Computed values

* AuPS$_{4}$ in P-1: r2SCAN+rVV10 and r2SCAN electron Frohlich coupling 0.430, electron polaron binding 21 meV, electron polaron mass 0.90 m_e, hole Frohlich coupling 0.519, hole polaron binding 26 meV, hole polaron mass 1.4 m_e
* rubidium palladium sulfide (Rb$_{2}$Pd$_{3}$S$_{4}$) in Fddd: DFT-r2SCAN electron Frohlich coupling 2.45, electron polaron binding 32 meV, electron polaron mass 2.0 m_e, mean longitudinal polar phonon 13 meV